Computed values

Pd2Au8Zn (C2/m) by DFT-r2SCAN → N(EF) 0.31 per eV per atom
CaAg3Al3 (P21/m) by DFT-r2SCAN → N(EF) 0.31 per eV per atom
Ba2Zn4InAl3 (P-4m2) by DFT-r2SCAN → N(EF) 0.43 per eV per atom
Ca2Ni16Zn (R3m) by DFT-r2SCAN → N(EF) 0.96 per eV per atom
NiIrGa (C2/m) by DFT-r2SCAN → N(EF) 0.45 per eV per atom
Mg2PdSn2 (I41/amd) by DFT-r2SCAN → N(EF) 0.20 per eV per atom
ScTiCu4ZnAl (P4/mmm) by DFT-r2SCAN → N(EF) 0.35 per eV per atom
TmAuGe (P63mc) by DFT-r2SCAN → N(EF) 0.099 per eV per atom
BaAu2SnBi (I-4m2) by r2SCAN+rVV10 → N(EF) 0.36 per eV per atom
Cd2OS (P3m1) by DFT-r2SCAN → N(EF) 0.010 per eV per atom
Pd7P2Te (I4/mmm) by DFT-r2SCAN → N(EF) 0.53 per eV per atom
Ba7AuBi2O2 (I4/mmm) by r2SCAN+rVV10 → N(EF) 0.055 per eV per atom
Ir2ZrAl (P4/mmm) by DFT-r2SCAN → N(EF) 0.39 per eV per atom
Ti3Al2 (R-3m) by DFT-r2SCAN → N(EF) 0.51 per eV per atom
Ca2Rh4GeAs3 (P-4m2) by DFT-r2SCAN → N(EF) 0.40 per eV per atom
Sc6CO5 (C2/m) by DFT-r2SCAN → N(EF) 0.30 per eV per atom